DFT results

PBEsol ΔSCF on r2SCAN+rVV10 geometries gives a surface In atom (bonded to 5 O, and to N of the adsorbate; 0.7 Å below the adsorbate-free surface's top heavy atom; one of 2 alike) beside the adsorbed product of the step SiMe3(NMe2) → SiMe3* + NMe2* on pristine bixbyite-type In2O3(111) (surface coverage 0.56 nm⁻²) (remark: its lab check passed, but had no case like this; the product may have lower forms) a core-level In 3d5/2 binding-energy shift (relative to the substrate's own line) of -0.26 eV.
HSE06 ΔSCF on r2SCAN+rVV10 geometries predicts that a surface In atom (bonded to 3 O; 1.3 Å below the adsorbate-free surface's top heavy atom) beside reacted Si2H6 (split into H3OSi (with O from the slab, with no bond to the surface) and SiH3 (on O)) on clean amorphous InGaZnO4 surface (surface coverage 0.86 nm⁻²) (remark: its lab check passed, but had no case like this; one small patch, and a learned potential made the glass; other products may be lower) has a core-level In 3d5/2 binding-energy shift (relative to the substrate's own line) of -0.35 eV.